First-principles data

Crystal  Symmetry  System  Method  Remark  Result
glassy InGaZnO4  -  In atom (neighbours O at 2.04, 2.09, 2.12 and 2.23 Å; nearest metal Ga at 2.95 Å; 2.37 Å from the defect) at an O vacancy (charge +1; the missing O was bonded to 1 In, 1 Ga and 1 Zn; nearest metals Ga at 1.7 Å, Zn at 2.1 Å, In at 2.4 Å, Zn at 3.0 Å and Ga at 3.5 Å)  HSE06 on r²SCAN geometries  a learned potential made the glass; this form is never the stable one in HSE06  s-orbital spin population in the atom's PAW sphere 0.007 electrons; on-site p spin magnetisation within the PAW radius 0.008 electrons; nd↑ − nd↓ in the atom's PAW sphere 0.007 electrons
Al  Fm-3m  Zn on Al's site at the intrinsic stacking fault on (111)  r²SCAN (VASP)  -  V_rel (far from the fault) -1.0 Å3
Sn-substituted Pca2₁ HfO2, 6.25% of cation sites  -  (111) film, εxx = εyy = +2%, single SQS cell (Hf30Sn2O64)  HSE06 on r²SCAN+rVV10 geometries  not checked against measurements  calculated Eg (counting any defect levels) 5.58 eV
In-Ga-Zn oxide (amorphous, 2:1:2 metal atomic ratio)  -  Zn atom (bonded to 4 O; 2.46 Å from the defect) at interstitial H (charge +1; as a hydroxyl; nearest metals Zn at 2.5 Å, Zn at 2.5 Å, Zn at 2.5 Å, In at 2.6 Å and In at 2.7 Å)  r2SCAN  not checked against measurements; a learned potential made the glass; the structure isn't a minimum in HSE06; without the cell's charged background, about 0.2 eV higher per unit of positive charge; with the core hole its sign may differ  initial-state Zn 1s core-level binding energy shift relative to the Zn average in the defect-free film 0.20 eV; initial-state zinc 1s core-electron binding energy minus that of the same atom without the defect -0.14 eV
monoclinic HfO2  P21/c, No. 14  H_O, O site with CN = 3, q = +1, defect conc. 1E20/cm3, excl. free-carrier scattering, direction-averaged  PBEsol (partly with r²SCAN force constants) + T-matrix and Boltzmann transport  the same calculation in r2SCAN missed its lab check on dopants that give free carriers; the defect's scattering is probably a little low; the host's anharmonic force constants fit less well than usual  phonon heat conductivity at a temperature of 200 K 19.3 W m-1 K-1; phonon heat conductivity at a temperature of 400 K 9.01 W m-1 K-1; phonon heat conductivity at a temperature of 600 K 6.10 W m-1 K-1
β-Si3N4(0001) with 6.0 NH2 and 6.0 NH per nm²  -  band of the N-H stretch of weakly hydrogen-bonded NH bonded to two Si (one mode per cell) at the reacting site before the step N-H* + SiMe2(NMe2)2 → N-SiMe(NMe2)2* + CH4, 1.5 nm² cell  PBEsol  such values missed their lab check in r2SCAN+rVV10  wave number (harmonic) 3162 cm⁻¹
the reaction SiF2I2* → SiFI2* + F* on Si-terminated tetragonal WSi2(112)  -  -  rev-vdW-DF2  this method missed its lab check; a lower path, on which other bonds change too, may exist  activation energy from the adsorbed reactant 0.74 eV; transition-state energy referenced to the vapour-phase reactant 0.18 eV
surface dissociation of OH* to H* + O* on Ru(0001) precovered by oxygen (7.9 atoms nm⁻²)  -  cell cross-section 1.02 nm^2  RPBE//rev-vdW-DF2  -  activation energy from the adsorbed reactant 1.35 eV; reverse barrier height, Eb,rev, from products at infinite separation on the surface 1.23 eV; ETS(covered) − ETS(clean), both relative to the gas phase 0.92 eV
Si in place of one Al atom in the top plane of the Al/Ni-terminated NiAl(110) surface  -  -  rev-vdW-DF2  this method missed its lab check on pure metals  substitution energy E_sub (Si on the Al site, elemental solid reference states) 0.17 eV; segregation energy ΔE_seg referenced to a like site 4.2 Å beneath the surface (negative values favour this site) -0.23 eV
F⁻ formation from gaseous TaF(OH) by electron-induced ion-pair dissociation, leaving Ta(OH)⁺  -  -  PBE0-D3(BJ)//ωB97X-D3(BJ)  not checked against measurements; a ground state's spin is unsure  thermochemical threshold Eth(0 K) 10.21 eV
rhombohedral GeTe  -  Na_Ge, chemical potentials referenced to the elemental phases  r²SCAN+rVV10 with HSE06 band edges  not checked against measurements  defect formation energy at mid-gap -1.93 eV; stable charge state q at midgap EF -1 e
diamond cubic Si  -  H_i-C_i pair, charge 0, spin 1/2, about C1 symmetry, nucleus: C with 1 H at 1.10 Å and 3 Si at 1.84 to 1.91 Å, part of the defect, 1.84 Å from the atom with the most spin  r²SCAN on HSE06 geometries  rough, as it's sensitive to the k-mesh; in a test radical the isotropic part was over 25% off the all-electron value  isotropic ¹³C hyperfine coupling constant 11.3 MHz; ¹³C anisotropic hyperfine parameter b (A∥ = a + 2b) 2.10 MHz
gas-phase reaction Lu(OEt)3 → Lu(OH)(OEt)2 + C2H4  -  -  PBE0-D3(BJ)  not checked against measurements  reaction enthalpy ΔHr at T = 298 K 71.3 kJ/mol; reaction entropy at a temperature of 298 K and a pressure of 1 bar 158 J/(mol K)
AlN  P63mc  cleavage on the (11-20) plane, wurtzite structure, cut between atomic planes 1.55 Å apart, with Al and N outermost on both sides  r2SCAN  -  decohesion stress at 0.15 Å opening without atomic relaxation 27.3 GPa; decohesion stress at 0.3 Å opening without atomic relaxation 40.8 GPa; decohesion stress at 0.45 Å opening without atomic relaxation 45.6 GPa; decohesion stress at 0.51 Å opening without atomic relaxation 45.9 GPa; decohesion stress at 0.6 Å opening without atomic relaxation 45.2 GPa; decohesion stress at 0.8 Å opening without atomic relaxation 40.3 GPa
sulfur–bromine neutral-atom pair in isolation  -  lowest-lying state found, central collision (b = 0), energy in the centre-of-mass frame  scalar-relativistic LDA  not checked against measurements  apsis of the collision at 1 eV 1.641 angstrom; apsis of the collision at 3 eV 1.581 angstrom; apsis of the collision at 10 eV 1.450 angstrom; apsis of the collision at 30 eV 1.265 angstrom; apsis of the collision at 100 eV 1.007 angstrom; apsis of the collision at 300 eV 0.745 angstrom
a-InZnO (In:Zn = 5:1)  -  O atom (bonded to 3 In; 2.91 Å from the defect) at an O vacancy holding one H (charge +1; as H on metal; the missing O was bonded to 4 In; nearest metals In at 2.2 Å, In at 2.3 Å, In at 2.5 Å, In at 2.7 Å and Zn at 2.9 Å)  HSE06 on r²SCAN geometries  such values missed their lab check; a learned potential made the glass  electric quadrupole coupling constant C_Q of the O-17 nucleus 6.47 MHz